First-principles data

Within GGA-PBEsol, a neutral O monovacancy (V_O) (site 3 of 4) in monoclinic KLuO8W2 (48-atom cell, from the pure elements) is found to have an E_form of 5.33 eV. Cs2S4SrZn2(010) in C2/m (8.1 Å film) was studied in GGA-PBEsol, where its electron affinity χ equals 2.43 eV. Within r2SCAN meta-GGA, Sb incorporated on the Ge sublattice (Sb_Ge) (site 2 of 2) in ordered CoGe0.5Si0.5 in R3 (1 in 8) is found to have a lattice parameter a of 6.354 Å, a c lattice constant of 15.74 Å, an average distance from the impurity site to the 13 nearest atoms of 2.666 Å and a lattice volume change on a per-atom basis of 1.981 %. Within r2SCAN meta-GGA, Au2Ga2Sb(0001) in P63/mmc (19.2 Å film) is found to have an average nearest-neighbour interatomic distance of 2.661 Å, a vertical distance between the film's topmost and bottommost nuclei of 17.66 Å and a shortest nearest-neighbor distance of 2.595 Å. Ge2V in P6222 was studied in PET-OMat-S (machine-learned potential), where its G_VRH equals 90.72 GPa, its Hill-averaged Young's modulus equals 221.0 GPa, its C11 equals 233.6 GPa, its C12 equals 50.17 GPa, its C13 equals 83.58 GPa and its C33 equals 289.3 GPa. Within HSE06 hybrid DFT, a neutral Pt self-interstitial (Pt_i) in PPt6Y2 in C2/m (36-atom cell) is found to have an electronic density of states near the Fermi level (within about 0.4 eV) of 0.297 states/eV per atom. A neutral N-on-P antisite defect (N_P) in B3N2P in C222 (24-atom cell, from the pure elements) was studied in GGA-PBEsol, where its E_form equals -2.63 eV. Within GGA-PBEsol, Co3CuO8Pd4 in R-3m is found to have a cell volume per atom of 10.3 A^3/atom. Cu incorporated on the Hg sublattice (Cu_Hg) in ordered Hg0.5Zn0.5Se in I-42d (1 in 10) was studied in HSE06 hybrid DFT, where its substitutional energy equals 0.85 eV. Within r²SCAN-L, ordered In0.6Ga0.4Te in I4/mmm is found to have an electronic density of states near the Fermi level (within about 0.2 eV) of 0.434 states/eV per atom. A (10-10)-oriented film of AuIr2Mg3Y3 (about 13 Å thick (on the ordered crystal's own axes), with Sc for the outermost Y) was studied in r2SCAN meta-GGA, where its work function φ equals 3.25 eV. AgCo(10-10) in P-3m1 (4.7 Å film) was studied in GGA-PBEsol (remark: doubtful: this method may have relaxed the cell to another structure than the given one), where its work function φ equals 4.76 eV. Within r2SCAN meta-GGA, AlCoNbNi(110) in F-43m (6.3 Å film) is found to have a net magnetic moment μ of 0.18 μB/atom. Within SOGGA11, a neutral Zn vacancy in MoZn3 in Pm-3m (32-atom cell, Zn-rich) (remark: doubtful) is found to have an E_form of 1.42 eV. Cu2LaO4Y(11-20) in P-3m1 (5.5 Å film) was studied in HISS+SOC, where its calculated minimum vertical band gap equals 3.587 eV. Within MACE-MPA-0 (machine-learned potential), MoS8SrW5 in P1 is found to have a cell volume per atom of 18.9 A^3/atom. Within HSE06 hybrid DFT, the (010) surface of SrAu2AgGe in Imm2 (9.0 Å film) (remark: doubtful: it includes the strain energy of another functional's geometry) is found to have a specific surface energy of 0.70 J/m^2. Within HSE06 hybrid DFT, Mg2AgInS4 in Fmm2 is found to have a lattice parameter a of 8.203 Å, a unit-cell parameter b of 8.207 Å, a c lattice constant of 11.24 Å, a density of 3.507 g/cm^3, an average nearest-neighbour interatomic distance of 2.471 Å and an average distance between In and its 4 nearest neighbours of 2.466 Å. CoCuTi2(110) in Fm-3m (4.2 Å film) was studied in HSE06 hybrid DFT, where its calculated band gap Eg equals 0.00 eV. PtRuSnTi in Imm2 was studied in HSE06 hybrid DFT, where its cell volume per atom equals 15.7 A^3/atom. A neutral Al-on-Sb antisite defect (Al_Sb) (site 2 of 2) in ordered AlAs0.6Sb0.4 in R3m (40-atom cell, from the pure elements) was studied in optB88-vdW (remark: doubtful: it includes the strain energy of another functional's geometry), where its E_form equals 1.68 eV. Within HSE06 hybrid DFT, Fe6Ge2P(10-10) in P-62m (16.4 Å film) is found to have an electronic density of states near the Fermi level (within about 0.2 eV) of 0.296 states/eV per atom, a degree of spin polarisation around EF of 8.27 % and a largest atomic spin magnetic moment of 3.099 μ_B. In incorporated on the Cr sublattice (In_Cr) in Cu3Au-type CrPt3 (1 in 8) was studied in GGA-PBEsol, where its electronic density of states near the Fermi level (within about 0.4 eV) equals 1.062 states/eV per atom, its degree of spin polarisation around EF equals 57.73 % and its largest atomic spin magnetic moment equals 2.774 μ_B. Within PET-OMat-S (machine-learned potential), ordered FeCu2Al2.5In1.5 in C2 is found to have a formation enthalpy of -0.04 eV/atom.